Calculated properties

Task: estimate the HSE06 on r²SCAN+rVV10 geometries result for rock salt AlN with Ca on 12.5% of the cation sites and Si on 12.5% of the cation sites (stress-free, one quasi-random Al36Ca6Si6N48 cell) (remark: the same calculation in r2SCAN+rVV10 missed its lab check).
Answer: energy relative to the wurtzite phase 412.3 meV per formula unit

Q: What does DFT-LDA give for wurtzite AlN alloyed with Sr and Ti at 12.5% and 12.5% of the cation sites, respectively (cell and ions relaxed to zero stress, single Al<sub>36</sub>Sr<sub>6</sub>Ti<sub>6</sub>N<sub>48</sub> SQS cell) (remark: the same calculation in r2SCAN+rVV10 missed its lab check)?
A: The optical permittivity perpendicular to c is 5.59 and the optical permittivity along c is 5.85.

Q: What does rev-vdW-DF2 give for subsurface hydrogen occupying an interstitial position in Mo(110) (most favorable subsurface site in the top 2.15 Å for the most weakly adsorbed atom at a coverage of 10.7 H atoms per nm² (6 per supercell), the rest left on the surface)?
A: The height of H above the clean surface's top atoms is -0.38 Å, the distance from H to the nearest Mo is 1.84 Å, the distance from H to the nearest H is 2.05 Å, the distance from H to the nearest other H of the layer is 2.05 Å and the Bader charge of H is -0.47 e.

Task: estimate the r²SCAN ΔSCF on HSE06 geometries result for an O atom (bonded to 2 Si at 1.57 to 1.81 Å with an angle of 158°; 2.2 Å from the defect's centre; 2.1 Å into the amorphous SiO2 from the interface) at interstitial H (charge -1; 3.8 Å into the amorphous SiO2 from the interface) in a stack of Si(001) with an overlayer of SiO<sub>2</sub> (model 2) (remark: atoms' shifts narrowly missed their lab check; one small model of the interface).
Answer: core-level O 1s binding-energy shift (relative to the mean line inside the amorphous SiO2 without the defect) -2.57 eV

Task: estimate the ωB97M-V//ωB97X-D3(BJ) result for the dissociation of an isolated IrCl(CO)<sub>2</sub> molecule into Ir(CO)<sub>2</sub> and Cl⁻ upon capture of a free electron (remark: not checked against measurements).
Answer: thermochemical threshold energy at 0 K 0.19 eV

Q: What does RPBE on r²SCAN+rVV10 geometries give for Al on free-standing 1L h-BN with a V_B whose 3 under-coordinated rim atoms are replaced by O (remark: not checked against measurements)?
A: The barrier to pass through the sheet from where it lands is 1.34 eV.

Task: estimate the PBE0-D3(BJ)//ωB97X-D3(BJ) result for the gas-phase dissociative electron attachment e⁻ + BCl2(StBu) → BCl(StBu) + Cl⁻ (remark: not checked against measurements).
Answer: thermochemical threshold energy at 0 K 1.34 eV

Task: estimate the PBE0-D3(BJ)//ωB97X-D3(BJ) result for the gas-phase DI process e⁻ + Ni(C<sub>2</sub>H<sub>4</sub>)(CO)<sub>3</sub> → 2e⁻ + Ni(CO)<sub>3</sub>⁺ + C<sub>2</sub>H<sub>4</sub> (remark: not checked against measurements; the double hybrid and the other functionals disagree).
Answer: thermochemical threshold energy at 0 K 8.55 eV

Q: What does B2GP-PLYP-D3(BJ)//ωB97X-D3(BJ) give for gaseous As(SH) (name: (sulfanyl)arsenic) (remark: not checked against measurements)?
A: The vertical ionization energy is 8.22 eV, the adiabatic ionization energy is 8.13 eV, the vertical electron affinity is 1.18 eV, the adiabatic electron affinity is 1.26 eV and the anion vertical detachment energy is 1.28 eV.

Q: What does HSE give for an As DB with three Ga back bonds near the HfO<sub>2</sub>/(110) GaAs interface (1.1 Å deep in GaAs from interface 2, the bottom (110) face of GaAs in contact with HfO<sub>2</sub>) (remark: one site in one model; this method failed its lab check on Si and SiC)?
A: The effective correlation energy U (charge 0) is 0.72 eV.

Task: estimate the scalar-relativistic Hartree-Fock result for an isolated pair of neutral Cr and I atoms (lowest electronic state found, relative to the separate atoms) (remark: not checked against measurements).
Answer: interaction energy (0.3 Å apart) 8075.1 eV, interaction energy (0.35 Å apart) 5462.8 eV, interaction energy (0.4 Å apart) 3847.5 eV, interaction energy (0.45 Å apart) 2790.5 eV, interaction energy (0.5 Å apart) 2038.1 eV and interaction energy (0.6 Å apart) 1108.1 eV

Task: estimate the r²SCAN ΔSCF on HSE06 geometries result for an Al atom (bonded to 4 O at 1.69 to 1.81 Å; 0.2 Å into the amorphous Al2O3 from the interface) in a stack of amorphous Al2O3 on amorphous SiO2 (remark: atoms' shifts narrowly missed their lab check; one small model of the interface; the frozen core made Al's shifts 12% off in test molecules).
Answer: core-level Al 2p binding-energy shift (relative to the mean line inside the amorphous Al2O3) 0.23 eV